Calculated properties

CsF2 in No. 139 (+3.6% shear, axes [110] and [001]) was studied in HSE06, where its computed VBM–CBM gap equals 0.00 eV. Within PBE0-1/3, BiSbTe3 in No. 11 (remark: doubtful: the k-mesh, or the interpolation on it, may be too coarse) is found to have a computed VBM–CBM gap of 1.33 eV. Within r2SCAN, CZTS (Cu2ZnSnS4) in No. 82 (uniaxial strain ∥ [001]: +3%, transverse dimensions constant) is found to have a computed VBM–CBM gap of 0.42 eV. Within WC, ordered Mg0.75Cd0.25S in No. 215 is found to have a computed VBM–CBM gap of 2.54 eV. cesium tellurate (Cs2TeO4) in No. 139 was studied in HSE06, where its computed VBM–CBM gap equals 2.81 eV. Within B1WC, ordered In0.75Al0.25Sb in No. 115 is found to have a computed VBM–CBM gap of 0.79 eV. Within HSE06, perovskite cesium calcium chloride is found to have a computed VBM–CBM gap of 6.66 eV. Within MS-PBEl, LiZrCu4 in No. 216 (+1.5% shear, axes [110] and [001]) is found to have a computed VBM–CBM gap of 0.00 eV. Pb3CdSe2Te2 in No. 160 was studied in rSCAN, where its computed VBM–CBM gap equals 0.79 eV. Within PBE0, ordered Li0.5Na0.5Cl in No. 122 is found to have a computed VBM–CBM gap of 7.30 eV. ZnHgTi2O6 in No. 146 was studied in PBEsol, where its computed VBM–CBM gap equals 2.40 eV. Within HSE06, ScZrSnC in P63mc is found to have a computed VBM–CBM gap of 0.00 eV.